DFT results

| compound | symmetry | functional | remark | result | expt. |
|---|---|---|---|---|---|
| La6AsP3Se2 | C2 | r²SCAN+SOC | - | D(E) averaged from about 0.4 eV below to about 0.4 eV above EF 0.333 states/eV per atom | - |
| InGa3Al2Sb6 | Pmm2 | PET-OMAD-S (machine-learned potential) | - | Voigt–Reuss–Hill shear modulus 25.69 GPa; VRH Young's modulus 65.38 GPa; Poisson's ratio νH in the Hill approximation 0.273; empirical Vickers hardness estimate 3.879 GPa; longitudinal wave velocity of the polycrystalline aggregate 3.988 km/s; transverse sound velocity vt of the polycrystalline aggregate 2.230 km/s | - |
| alpha-La2S3 | - | HISS | - | calculated band-gap energy 2.1 eV | La2S3 (phase not stated): band gap 2.8 eV |
| MgLu3C | Pm-3m | LAK | - | E_f -0.3 eV/atom | - |
| CsRbCaCl4 | I4mm | LDA | - | mean atomic volume 31 A^3/atom | - |
| SrCaTe2 | R-3m | PBEsol on HSE06 bands + spin-orbit coupling | - | μn (directional avg., T = 300 K) 72.54 cm²/Vs; μe,ab (300 K) 72.19 cm²/Vs; 300 K electron mobility along the crystallographic c-axis 73.25 cm²/Vs; hole mobility μh at 300 K (averaged over directions) 55.18 cm²/Vs; hole mobility in the ab plane at 300 K 53.05 cm²/Vs; hole mobility μh along [001] at 300 K 59.43 cm²/Vs | - |
| Ag3Cu | I4/mmm | PET-OMat-S (machine-learned potential) | - | Voigt–Reuss–Hill shear modulus 18.31 GPa; VRH Young's modulus 51.63 GPa; elastic stiffness constant C11 103.2 GPa; elastic stiffness constant C12 96.34 GPa; elastic stiffness constant C13 87.13 GPa; elastic stiffness constant C33 112.0 GPa | - |
| BaCu4P2 | R-3m | r2SCAN | - | D(E) averaged from about 0.2 eV below to about 0.2 eV above EF 0.235 states/eV per atom | - |
| Ti6FeRuRh4 | I4/mmm | LDA | doubtful: it includes the strain energy of another functional's geometry | formation energy referenced to the P4/mmm phases of Ti3FeRh2 and Ti3RuRh2 4.483 meV atom⁻¹ | - |
| ZrNi2Si2 | I4/mmm | HSE12s | - | D(E) averaged from about 0.2 eV below to about 0.2 eV above EF 0.336 states/eV per atom | - |
| Ca4MgZnO6 | C2/m | BEEF-vdW | - | E_f -2.7 eV/atom | - |
| K2ScH5 | P4/mmm | LDA | - | E_f -0.3 eV/atom | - |